Simulation summary

corundum (alumina), gallium incorporated on the aluminum sublattice paired with silicon incorporated on the aluminum sublattice (Ga_{Al}–Si_{Al}), charge 0, spin 1/2, about C3 symmetry, nucleus: Al with 6 O at 1.84 to 2.01 Å, 3.31 Å from the atom with the most spin, mean of 3 alike / DD-PBE0 on HSE06 geometries (remark: this charge is never the stable one) / quadrupole coupling eQVzz/h of ²⁷Al: -5.26 MHz / net spin on the atom (in its Voronoi cell): 0.001 electrons
wurtzite aluminum nitride (P63mc, #186), calcium incorporated on the aluminum sublattice paired with zinc incorporated on the aluminum sublattice (Ca_{Al}–Zn_{Al}), charge -1, spin 1/2, about Cs symmetry, nucleus: Al with 4 N at 1.88 to 1.90 Å, 3.21 Å from the atom with the most spin / DD-PBE0 on HSE06 geometries / quadrupole coupling eQVzz/h of ²⁷Al: 2.12 MHz / net spin on the atom (in its Voronoi cell): -0.001 electrons